Calculated properties

DFT (PBEsol) run on VNi5 (space group C2/m, No. 12) finished: formation energy = -0.2 eV/atom
PET-OMat-S (machine-learned potential) run on BaPdBN (space group P4/nmm, No. 129) finished: formation energy = -0.8 eV/atom
rVV10 run on AlNbCN (space group P-6m2) (remark: doubtful: it includes the strain energy of another functional's geometry) finished: formation energy = -0.6 eV/atom
vdW-DF-cx run on Pd5Ag2Sb (space group I4/mmm) (remark: doubtful: it includes the strain energy of another functional's geometry) finished: formation energy = -0.2 eV/atom
r2SCAN meta-GGA run on NpP (space group P63/mmc, No. 194) (remark: doubtful: it relaxed to a cell whose proportions differ from the given one's by over 8%) finished: formation energy = -1.3 eV/atom
HSE06 hybrid DFT run on Sr2Au6In (space group Fm-3m) (remark: doubtful: it includes the strain energy of another functional's geometry) finished: formation energy = -0.5 eV/atom
r2SCAN meta-GGA run on Sc3Pd (space group Cmcm, No. 63) finished: formation energy = -0.5 eV/atom
DFT (PBEsol) run on LaCo2As2 (space group I4/mmm, No. 139) finished: formation energy = -0.8 eV/atom